Calculated properties

When an ordered alloy with Mg on 1 of 16 Ru sites in Ru (P6_3/mmc) (cell formula Ru15Mg, SG P-6m2, charge 0) is calculated with DFT (r2SCAN) (remark: good to about 1 Å³), the volume change per Mg atom (from the pure host) is 2.4 Å³.